## tetragonal CrMn₂AsN (I-42m, #121)
r²SCAN results
modulus of rigidity: 49.2 GPa
Young's modulus (Y): 124 GPa
Poisson's ratio: 0.26
density: 6.25 g/cc
incompressibility K: 84.3 GPa
universal anisotropy index A^U: 0.34

## monoclinic Ca₈Ir₂Sn (C2, #5)
r²SCAN results
modulus of rigidity: 15.0 GPa
Young's modulus (Y): 38.9 GPa
Poisson's ratio: 0.29
density: 3.95 g/cc
incompressibility K: 31.0 GPa
universal anisotropy index A^U: 1.1